Task: estimate the DFT-PBEsol result for trigonal Ga5B3N6As2 (space group No. 156).
Answer: lowest ω_opt(Γ) (< 0 if imaginary) 27.75 cm⁻¹